Q: What does EAM (force field) give for monoclinic AgAl$_{3}$Cu$_{3}$Pt$_{5}$ (P2/m) (biaxially strained by -1% in the (100) plane) (remark: doubtful: it relaxed to a cell whose proportions differ from the given one's by over 8%)?
A: The ΔE vs. the undeformed cell is 2.027 meV/atom and the mean biaxial stress (tension positive) is -2.301 GPa.

Task: estimate the PBE+D3(BJ) result for Pt3S2Se4 (C2/m) (-2.4% biaxial strain in the (001) plane, other dimensions held).
Answer: ΔE vs. the undeformed cell 19.03 meV/atom and mean biaxial stress (tension positive) -7.000 GPa

Task: estimate the PET-OMAD-S (machine-learned potential) result for cubic NbO$_{6}$Pb$_{2}$Zr (Fm-3m) (uniaxial strain ∥ [110]: +1.5%, transverse dimensions constant).
Answer: ΔE vs. the undeformed cell 2.174 meV/atom and tension-positive uniaxial stress 3.294 GPa

Task: estimate the PET-OMAD-S (machine-learned potential) result for tetragonal Ba$_{3}$O$_{9}$Ti$_{2}$Zr (P4mm) (biaxially strained by +1.5% in the (001) plane).
Answer: ΔE vs. the undeformed cell 5.191 meV/atom and mean biaxial stress (tension positive) 4.282 GPa

Q: What does MACE-MPA-0 (machine-learned potential) give for a two-dimensional (2D) nanosheet of Ga$_{6}$SSe$_{2}$Te$_{3}$ (in-plane strain: +1%, biaxial)?
A: The ΔE vs. the undeformed cell is 1.237 meV/atom and the average in-plane stress (tensile positive) is 0.506 N/m.

Task: estimate the PET-OMat-S (machine-learned potential) result for TaNbV (Imma) (-2.25% biaxial strain in the (001) plane, other dimensions held).
Answer: ΔE vs. the undeformed cell 22.19 meV/atom and mean biaxial stress (tension positive) -9.819 GPa

Q: What does PBEsol give for rhombohedral Ba$_{2}$LaO$_{6}$Ta (R-3) (biaxially strained by -1% in the (0001) plane)?
A: The ΔE vs. the undeformed cell is 2.357 meV/atom and the mean biaxial stress (tension positive) is -2.230 GPa.

Q: What does MACE-MPA-0+D3(BJ) (machine-learned potential) give for cubic ordered InSb$_{0.75}$P$_{0.25}$ (P-43m) (under uniaxial strain of -1.5% in the [110] direction)?
A: The ΔE vs. the undeformed cell is 1.132 meV/atom and the tension-positive uniaxial stress is -0.750 GPa.

Task: estimate the PET-OMAD-S (machine-learned potential) result for orthorhombic CN$_{3}$Nb$_{2}$Ti$_{2}$ (Pmmm) (biaxially strained by +2% in the (100) plane).
Answer: ΔE vs. the undeformed cell 13.30 meV/atom and mean biaxial stress (tension positive) 10.24 GPa

Q: What does MACE-MPA-0 (machine-learned potential) give for trigonal CdMnTe$_{2}$ (P-3m1) (under uniaxial strain of -1% in the [0001] direction)?
A: The ΔE vs. the undeformed cell is 0.342 meV/atom and the tension-positive uniaxial stress is -0.409 GPa.

Q: What does PET-OMAD-S+D3(BJ) (machine-learned potential) give for orthorhombic BaO$_{6}$PbZr$_{2}$ (Amm2) (biaxially strained by -3% in the (100) plane)?
A: The ΔE vs. the undeformed cell is 28.90 meV/atom and the mean biaxial stress (tension positive) is -11.60 GPa.

Q: What does PET-OMat-S (machine-learned potential) give for monoclinic Ge$_{4}$NiPd$_{2}$Pt (Pm) (biaxially strained by -0.5% in the (001) plane)?
A: The ΔE vs. the undeformed cell is 0.411 meV/atom and the mean biaxial stress (tension positive) is -0.844 GPa.

Q: What does rigid-ion Morse (force field) give for tetragonal ordered Ba$_{0.5}$Sr$_{0.5}$TiO$_{3}$ (P4/mmm) (uniaxial strain ∥ [110]: -2.4%, transverse dimensions constant)?
A: The ΔE vs. the undeformed cell is 7.417 meV/atom and the tension-positive uniaxial stress is -8.191 GPa.

Q: What does LDA give for trigonal NbS$_{3}$Se$_{2}$Ta$_{2}$Te$_{3}$W (P3m1) (biaxially strained by -3% in the (0001) plane) (remark: doubtful: it includes the strain energy of another functional's geometry)?
A: The ΔE vs. the undeformed cell is -24.80 meV/atom.

Task: estimate the PET-MAD-S 1.6 (machine-learned potential) result for CoNiGeSi (P21) (-2% biaxial strain in the (001) plane).
Answer: ΔE vs. the undeformed cell 6.452 meV/atom and mean biaxial stress (tension positive) -4.504 GPa

Task: estimate the PET-MAD-S 1.6+D3(BJ) (machine-learned potential) result for trigonal SZn (P3m1) (+2.25% [1-100]/[11-20] shear strain).
Answer: ΔE vs. the undeformed cell 0.954 meV/atom and τ 0.748 GPa

Task: estimate the PBEsol result for rhombohedral InO$_{4}$ScZn (R3m) (biaxially strained by +3% in the (0001) plane, cell otherwise fixed).
Answer: ΔE vs. the undeformed cell 25.25 meV/atom and mean biaxial stress (tension positive) 10.30 GPa

Task: estimate the PBEsol result for ferroelectric LiO$_{3}$Ta (biaxially strained by -1.2% in the (0001) plane).
Answer: ΔE vs. the undeformed cell 2.239 meV/atom and mean biaxial stress (tension positive) -2.894 GPa

Task: estimate the MACE-MPA-0 (machine-learned potential) result for hexagonal LuSi$_{2}$ (biaxially strained by +1.5% in the (0001) plane, cell otherwise fixed).
Answer: ΔE vs. the undeformed cell 4.951 meV/atom and mean biaxial stress (tension positive) 2.830 GPa

Task: estimate the EAM (force field) result for Co (Fm-3m) (-0.5% uniaxial strain along [110]).
Answer: ΔE vs. the undeformed cell 0.212 meV/atom and tension-positive uniaxial stress -1.214 GPa

Q: What does SevenNet-0 (machine-learned potential) give for rhombohedral Ga$_{2}$InO$_{6}$Sc (R3) (uniaxial strain ∥ [1-100]: +2%, transverse dimensions constant)?
A: The ΔE vs. the undeformed cell is 3.889 meV/atom and the tension-positive uniaxial stress is 5.420 GPa.

Q: What does PBE+D3(BJ) give for In2SSe2 (P-3m1) (+1% biaxial strain in the (0001) plane)?
A: The ΔE vs. the undeformed cell is 1.755 meV/atom and the mean biaxial stress (tension positive) is 1.117 GPa.

Q: What does PET-OMat-S (machine-learned potential) give for WC-type NNb (+1.2% [1-100]/[11-20] shear strain)?
A: The ΔE vs. the undeformed cell is 0.882 meV/atom and the τ is 2.258 GPa.

Task: estimate the GFN1-xTB (tight binding) result for RuCo2NiSi8 (Cmmm) (+2% biaxial strain in the (001) plane, other dimensions held) (remark: doubtful: it relaxed to a cell whose proportions differ from the given one's by over 8%).
Answer: ΔE vs. the undeformed cell 10.21 meV/atom and mean biaxial stress (tension positive) 5.234 GPa

Task: estimate the PBE result for cubic AlN (Fm-3m) (biaxially strained by -3% in the (001) plane).
Answer: ΔE vs. the undeformed cell 24.73 meV/atom and mean biaxial stress (tension positive) -16.61 GPa

Task: estimate the PET-OMAD-S (machine-learned potential) result for orthorhombic NbO$_{4}$W (Cmmm) (under uniaxial strain of -1.5% in the [100] direction).
Answer: ΔE vs. the undeformed cell 4.381 meV/atom and tension-positive uniaxial stress -8.141 GPa

Task: estimate the MACE-MPA-0 (machine-learned potential) result for trigonal Be$_{2}$NbSi$_{2}$Y (P-3m1) (biaxially strained by +2% in the (0001) plane).
Answer: ΔE vs. the undeformed cell 9.888 meV/atom and mean biaxial stress (tension positive) 5.100 GPa

Task: estimate the MACE-MPA-0 (machine-learned potential) result for tetragonal Co$_{3}$Fe$_{2}$Pt$_{3}$ (P4mm) (biaxially strained by +1.6% in the (001) plane).
Answer: ΔE vs. the undeformed cell 4.722 meV/atom and mean biaxial stress (tension positive) 3.262 GPa

Task: estimate the PBE result for tistarite (O$_{3}$Ti$_{2}$) (uniaxial strain ∥ [11-20]: +1%, transverse dimensions constant).
Answer: ΔE vs. the undeformed cell 0.971 meV/atom and tension-positive uniaxial stress 3.249 GPa

Q: What does SevenNet-0 (machine-learned potential) give for trigonal CGe$_{2}$Si$_{9}$ (P3m1) (biaxially strained by +1.6% in the (0001) plane, cell otherwise fixed)?
A: The ΔE vs. the undeformed cell is 5.107 meV/atom and the mean biaxial stress (tension positive) is 2.575 GPa.

Q: What does MACE-MPA-0 (machine-learned potential) give for monoclinic AgCuHf$_{4}$ (C2/m) (under uniaxial strain of -3% in the [001] direction)?
A: The ΔE vs. the undeformed cell is 7.520 meV/atom and the tension-positive uniaxial stress is -4.041 GPa.

Task: estimate the r²SCAN+rVV10 result for trigonal ordered MoS$_{0.5}$Se$_{0.5}$Te (P3m1) (biaxially strained by +2% in the (0001) plane, cell otherwise fixed).
Answer: ΔE vs. the undeformed cell 10.60 meV/atom and mean biaxial stress (tension positive) 3.794 GPa